Calculated properties

La6In2N in Fm-3m, (111) surface, 5.8 Å film; HISS; work function: 3.00 eV